At the HSE06+D3(BJ) level, W3Mo2S5Se5 (Cm) (remark: doubtful) shows an effective mass of electrons of 0.59 m_0.